First-principles data

- β-Mo₂N, clean (001) surface, ordered monolayer of the phosphonic acid C4H11O3P (R-PO(OH)2 → RPO3H* + ½ H2, R = butyl), 3.69 molecules per nm², 2 per cell: r2SCAN+rVV10 on rev-vdW-DF2 geometries (remark: not checked against measurements; r2SCAN+rVV10's magnetism here may be an artefact; the uncoated surface has a lower, rebuilt form; protons moved, so the layer isn't quite the equation's product) reaction energy per molecule relative to the uncoated surface and gas-phase molecules (negative = favorable) -3.79 eV
- unfunctionalized GaN(10-10), ordered monolayer of the carboxylic acid C7HF5O2 (R-COOH → RCOO* + H*, R = pentafluorophenyl, H* on a surface anion), 3.04 molecules per nm², 1 per cell: optB88-vdW on rev-vdW-DF2 geometries (remark: not checked against measurements) reaction energy per molecule relative to the uncoated surface and gas-phase molecules (negative = favorable) -4.09 eV
- bare Ru(0001), ordered monolayer of the carboxylic acid C7H5F9O2 (R-COOH → RCOO* + ½ H2, R = 1H,1H,2H,2H-perfluorohexyl), 2.27 molecules per nm², 1 per cell: optB88-vdW on rev-vdW-DF2 geometries (remark: not checked against measurements) reaction energy per molecule relative to the uncoated surface and gas-phase molecules (negative = favorable) -1.95 eV
- unfunctionalized NiAl(110), ordered monolayer of the phosphonic acid C8H19O3P (R-PO(OH)2 → RPO3* + H2, R = octyl), 4.33 molecules per nm², 1 per cell: rev-vdW-DF2 (remark: not checked against measurements) reaction energy per molecule relative to the uncoated surface and gas-phase molecules (negative = favorable) -2.75 eV, monolayer formation energy per unit area from the uncoated surface and the gas (negative if favourable) -11.9 eV/nm², bare-substrate work function 4.97 eV
- bare Ta(110) substrate, ordered monolayer of the carboxylic acid C8H8O2 (R-COOH → RCOO* + ½ H2, R = benzyl), 3.72 molecules per nm², 2 per cell: optB88-vdW on rev-vdW-DF2 geometries (remark: not checked against measurements; a carboxylate has bent over, and binds through its carbon too) reaction energy per molecule relative to the uncoated surface and gas-phase molecules (negative = favorable) -4.03 eV
- bare Rh(111) substrate, ordered monolayer of the carboxylic acid C8H8O2 (R-COOH → RCOO* + ½ H2, R = benzyl), 3.22 molecules per nm², 1 per cell: rev-vdW-DF2 (remark: not checked against measurements) reaction energy per molecule relative to the uncoated surface and gas-phase molecules (negative = favorable) -1.35 eV, monolayer formation energy per unit area from the uncoated surface and the gas (negative if favourable) -4.3 eV/nm², bare-substrate work function 5.46 eV
- bare rutile GeO₂(110), ordered monolayer of the amine C18H39N (R-NH2 → RNH2*, R = octadecyl), 3.74 molecules per nm², 2 per cell: rev-vdW-DF2 (remark: not checked against measurements; sensitive to the slab's thickness) reaction energy per molecule relative to the uncoated surface and gas-phase molecules (negative = favorable) -2.95 eV, monolayer formation energy per unit area from the uncoated surface and the gas (negative if favourable) -11.0 eV/nm²
- bare Au(111) substrate, ordered monolayer of the phosphonic acid C11H25O4P (R-PO(OH)2 → RPO3H* + ½ H2, R = 11-hydroxyundecyl), 3.43 molecules per nm², 1 per cell: rev-vdW-DF2 (remark: not checked against measurements; without the herringbone reconstruction) reaction energy per molecule relative to the uncoated surface and gas-phase molecules (negative = favorable) -1.31 eV, monolayer formation energy per unit area from the uncoated surface and the gas (negative if favourable) -4.5 eV/nm², bare-substrate work function 5.46 eV
- bare wurtzite ZnO(10-10), ordered monolayer of the phosphonic acid C11H26NO3P (R-PO(OH)2 → RPO3H* + H*, R = 11-aminoundecyl, H* on a surface anion), 2.39 molecules per nm², 2 per cell: BEEF-vdW on rev-vdW-DF2 geometries (remark: not checked against measurements; protons moved, so the layer isn't quite the equation's product) reaction energy per molecule relative to the uncoated surface and gas-phase molecules (negative = favorable) -3.73 eV
- bare Cu(100) substrate, ordered monolayer of the alcohol C10H5F17O (R-OH → RO* + ½ H2, R = 1H,1H,2H,2H-perfluorodecyl), 2.25 molecules per nm², 1 per cell: r2SCAN+rVV10 on rev-vdW-DF2 geometries (remark: not checked against measurements) reaction energy per molecule relative to the uncoated surface and gas-phase molecules (negative = favorable) -1.45 eV, bare-substrate work function 4.65 eV
- H–Ge(111) (one H on each surface Ge), ordered monolayer of the alkene C12H7F17 (Ge-H* + R-CH=CH2 → Ge-CH2CH2R*, R = 1H,1H,2H,2H-perfluorodecyl), 2.89 molecules per nm², 2 per cell: rev-vdW-DF2 (remark: not checked against measurements) reaction energy per molecule relative to the uncoated surface and gas-phase molecules (negative = favorable) -1.99 eV, monolayer formation energy per unit area from the uncoated surface and the gas (negative if favourable) -5.7 eV/nm²
- bare CoSi2(111), ending in a Si-Co-Si trilayer, ordered monolayer of the amine C10H6F17N (R-NH2 → RNH2*, R = 1H,1H,2H,2H-perfluorodecyl), 3.28 molecules per nm², 2 per cell: optB88-vdW on rev-vdW-DF2 geometries (remark: not checked against measurements) reaction energy per molecule relative to the uncoated surface and gas-phase molecules (negative = favorable) -1.83 eV
- bare Ir(111) substrate, ordered monolayer of the carboxylic acid C13H23F3O2 (R-COOH → RCOO* + ½ H2, R = 12,12,12-trifluorododecyl), 4.49 molecules per nm², 2 per cell: optB88-vdW on rev-vdW-DF2 geometries (remark: not checked against measurements; a thicker slab probably binds a little more strongly) reaction energy per molecule relative to the uncoated surface and gas-phase molecules (negative = favorable) -2.27 eV
- bare W(110) substrate, ordered monolayer of the thiol C11H25NS (R-SH → RS* + ½ H2, R = 11-aminoundecyl), 4.04 molecules per nm², 2 per cell: r2SCAN+rVV10 on rev-vdW-DF2 geometries (remark: not checked against measurements) reaction energy per molecule relative to the uncoated surface and gas-phase molecules (negative = favorable) -3.57 eV, bare-substrate work function 5.02 eV
- bare Pt(111) substrate, ordered monolayer of the alcohol C8H18O (R-OH → RO* + ½ H2, R = octyl), 5 molecules per nm², 1 per cell: BEEF-vdW on rev-vdW-DF2 geometries (remark: not checked against measurements) reaction energy per molecule relative to the uncoated surface and gas-phase molecules (negative = favorable) 0.28 eV, bare-substrate work function 5.92 eV
- unfunctionalized ZrN(100), ordered monolayer of the carboxylic acid C5H10O2 (R-COOH → RCOO* + ½ H2, R = butyl), 3.82 molecules per nm², 2 per cell: BEEF-vdW on rev-vdW-DF2 geometries (remark: not checked against measurements) reaction energy per molecule relative to the uncoated surface and gas-phase molecules (negative = favorable) -3.02 eV, bare-substrate work function 2.70 eV
- unfunctionalized MgO(100), ordered monolayer of the alcohol C4H10O (R-OH → RO* + H*, R = butyl, H* on a surface anion), 3.79 molecules per nm², 1 per cell: rev-vdW-DF2 (remark: not checked against measurements; protons moved, so the layer isn't quite the equation's product) reaction energy per molecule relative to the uncoated surface and gas-phase molecules (negative = favorable) -0.98 eV, monolayer formation energy per unit area from the uncoated surface and the gas (negative if favourable) -3.7 eV/nm²
- bare rutile SnO₂(110), ordered monolayer of the phosphonic acid C11H26NO3P (R-PO(OH)2 → RPO3H* + H*, R = 11-aminoundecyl, H* on a surface anion), 2.33 molecules per nm², 1 per cell: optB88-vdW on rev-vdW-DF2 geometries (remark: not checked against measurements; sensitive to the slab's thickness; protons moved, so the layer isn't quite the equation's product) reaction energy per molecule relative to the uncoated surface and gas-phase molecules (negative = favorable) -5.02 eV
- ZrO₂(001) (monoclinic, clean surface), ordered monolayer of the phosphonic acid C12H27O3P (R-PO(OH)2 → RPO3H* + H*, R = dodecyl, H* on a surface anion), 2.48 molecules per nm², 2 per cell: r2SCAN+rVV10 on rev-vdW-DF2 geometries (remark: not checked against measurements; the surface may rebuild to a lower form; protons moved, so the layer isn't quite the equation's product; includes a rearrangement of the surface) reaction energy per molecule relative to the uncoated surface and gas-phase molecules (negative = favorable) -4.88 eV
- bare Re(0001) substrate, ordered monolayer of the carboxylic acid C19H38O2 (R-COOH → RCOO* + ½ H2, R = octadecyl), 4.36 molecules per nm², 2 per cell: optB88-vdW on rev-vdW-DF2 geometries (remark: not checked against measurements) reaction energy per molecule relative to the uncoated surface and gas-phase molecules (negative = favorable) -3.59 eV
- bare Pd(111) substrate, ordered monolayer of the carboxylic acid C19H38O2 (R-COOH → RCOO* + ½ H2, R = octadecyl), 5.09 molecules per nm², 1 per cell: rev-vdW-DF2 (remark: not checked against measurements; r2SCAN+rVV10's magnetism here may be an artefact) reaction energy per molecule relative to the uncoated surface and gas-phase molecules (negative = favorable) -1.63 eV, monolayer formation energy per unit area from the uncoated surface and the gas (negative if favourable) -8.3 eV/nm², bare-substrate work function 5.60 eV
- bare Co(0001) substrate, ordered monolayer of the alcohol C12H26O (R-OH → RO* + ½ H2, R = dodecyl), 5.44 molecules per nm², 2 per cell: r2SCAN+rVV10 on rev-vdW-DF2 geometries (remark: not checked against measurements) reaction energy per molecule relative to the uncoated surface and gas-phase molecules (negative = favorable) -1.75 eV, bare-substrate work function 5.12 eV
- Si(111), with one H on each top Si atom, ordered monolayer of the alkene C9H10 (Si-H* + R-CH=CH2 → Si-CH2CH2R*, R = benzyl), 3.13 molecules per nm², 2 per cell: BEEF-vdW on rev-vdW-DF2 geometries (remark: not checked against measurements) reaction energy per molecule relative to the uncoated surface and gas-phase molecules (negative = favorable) -1.53 eV
- bare WC(0001), ending in W, ordered monolayer of the carboxylic acid C9H18O2 (R-COOH → RCOO* + ½ H2, R = octyl), 3.9 molecules per nm², 2 per cell: optB88-vdW on rev-vdW-DF2 geometries (remark: not checked against measurements; a carboxylate has bent over, and binds through its carbon too) reaction energy per molecule relative to the uncoated surface and gas-phase molecules (negative = favorable) -2.84 eV
- unfunctionalized AlN(10-10), ordered monolayer of the sulfonic acid C4H10O3S (R-SO3H → RSO3* + H*, R = butyl, H* on a surface anion), 2.59 molecules per nm², 2 per cell: optB88-vdW on rev-vdW-DF2 geometries (remark: not checked against measurements) reaction energy per molecule relative to the uncoated surface and gas-phase molecules (negative = favorable) -5.45 eV
- bare RuO2(110), ordered monolayer of the thiol C4H10S (R-SH → RS* + H*, R = butyl, H* on a surface anion), 3.4 molecules per nm², 2 per cell: optB88-vdW on rev-vdW-DF2 geometries (remark: not checked against measurements; r2SCAN+rVV10's magnetism here may be an artefact; without spin, though the layer may be magnetic) reaction energy per molecule relative to the uncoated surface and gas-phase molecules (negative = favorable) -2.50 eV
- bare tetragonal SrTiO3(001), SrO-ended, ordered monolayer of the phosphonic acid C6H7O3P (R-PO(OH)2 → RPO3H* + H*, R = phenyl, H* on a surface anion), 4.95 molecules per nm², 3 per cell: rev-vdW-DF2 (remark: not checked against measurements) reaction energy per molecule relative to the uncoated surface and gas-phase molecules (negative = favorable) -2.91 eV, monolayer formation energy per unit area from the uncoated surface and the gas (negative if favourable) -14.4 eV/nm²
- adsorbate-free hexagonal-phase La₂O₃(0001), ordered monolayer of the amine C6H7N (R-NH2 → RNH2*, R = phenyl), 2.99 molecules per nm², 2 per cell: r2SCAN+rVV10 on rev-vdW-DF2 geometries (remark: not checked against measurements) reaction energy per molecule relative to the uncoated surface and gas-phase molecules (negative = favorable) -1.10 eV
- bare rutile TiO₂(110), ordered monolayer of the carboxylic acid C3H6O2 (R-COOH → RCOO* + H*, R = ethyl, H* on a surface anion), 3.49 molecules per nm², 2 per cell: BEEF-vdW on rev-vdW-DF2 geometries (remark: not checked against measurements; sensitive to the slab's thickness; protons moved, so the layer isn't quite the equation's product) reaction energy per molecule relative to the uncoated surface and gas-phase molecules (negative = favorable) -1.27 eV
- adsorbate-free θ-phase TaN(0001) with Ta as the top layer, ordered monolayer of the phosphonic acid C12H27O3P (R-PO(OH)2 → RPO3H* + ½ H2, R = dodecyl), 3.36 molecules per nm², 1 per cell: rev-vdW-DF2 (remark: not checked against measurements; the uncoated surface has a lower, rebuilt form; a packing that reacted further is lower, so the layer may not last) reaction energy per molecule relative to the uncoated surface and gas-phase molecules (negative = favorable) -3.83 eV, monolayer formation energy per unit area from the uncoated surface and the gas (negative if favourable) -12.9 eV/nm²
- HfO₂(-111) (monoclinic, clean surface), ordered monolayer of the carboxylic acid C7HF5O2 (R-COOH → RCOO* + H*, R = pentafluorophenyl, H* on a surface anion), 2.29 molecules per nm², 1 per cell: r2SCAN+rVV10 on rev-vdW-DF2 geometries (remark: not checked against measurements) reaction energy per molecule relative to the uncoated surface and gas-phase molecules (negative = favorable) -3.22 eV
- unfunctionalized TiN(100), ordered monolayer of the phosphonic acid C11H26NO3P (R-PO(OH)2 → RPO3H* + ½ H2, R = 11-aminoundecyl), 3.74 molecules per nm², 1 per cell: optB88-vdW on rev-vdW-DF2 geometries (remark: not checked against measurements) reaction energy per molecule relative to the uncoated surface and gas-phase molecules (negative = favorable) -4.60 eV